Task: estimate the DFT-PBEsol result for the band of the Si-O stretch of OH bonded to Hf and Si (one mode per cell) at the reacting site after the step O-Hf(NEtMe)(OH)2* + H2O → O-Hf(OH)3* + HNEtMe (earlier: Hf(NEtMe)4 binds at O-H and loses NEtMe as HNEtMe, then H2O replaces the grafted group's NEtMe with OH, releasing HNEtMe (twice)) on α-cristobalite SiO2(101) with 4.9 single silanols per nm² (1.6 nm² cell) (remark: not checked against measurements; the product may have lower forms).
Answer: IR intensity per cell with the field normal to the surface 34 km/mol

Task: estimate the r²SCAN+rVV10 result for the band of the antisymmetric Si-N stretch of NH2 bonded to two Si (mixed with the bend of NH bonded to two Si; 2 modes per cell) at the reacting site after the step N-MoF5* + N2H4 → N-MoF4(NHNH2)* + HF (earlier: MoF6 binds at N-H and loses F as HF; one surface proton had also moved) on β-Si3N4(0001) with 6.0 NH2 and 6.0 NH per nm² (1.5 nm² cell) (remark: not checked against measurements; the product may have lower forms; less sure, as it couples to atoms that were held).
Answer: IR intensity per cell with the field normal to the surface 4.1 km/mol

Task: estimate the r²SCAN+rVV10 result for the band of the rock of GeH3 bonded to Si (mixed with the motion of the slab's own bonds; 2 modes per cell) at the reacting site after the step Ge2H6(g) → GeH3* + GeH3* (at the two atoms of one dimer (bare Si and bare Sn)) on otherwise H-covered Si(001)-2×1 (2.4 nm² cell) (remark: not checked against measurements; the product may have lower forms).
Answer: IR intensity per cell with the field normal to the surface 1.5 km/mol

Task: estimate the DFT-PBEsol result for the band of the bend of OH bonded to Ga (the lower in wavenumber of 2 such; one mode per cell) at the reacting site after the step O-ZrCl3* + H2O → O-ZrCl2(OH)* + HCl (earlier: ZrCl4 binds at O-H and loses Cl as HCl) on amorphous InGaZnO4 slab bearing 6.9 OH per square nanometer of surface (slab model with a cell area of 1.2 nm²) (remark: not checked against measurements; one small patch, and a learned potential made the glass; other bonds also changed, which the equation doesn't show; the product may have lower forms).
Answer: IR intensity per cell with the field normal to the surface 15 km/mol